First-principles data

- Si: the Si(001) surface with 1 N and 3 O added, structure 8e8a16: PBEsol E − E_start -4.87 eV
- GaN: GaN with 3 N removed, in charge state +2, structure 69440c: PBEsol E − E_start -0.37 eV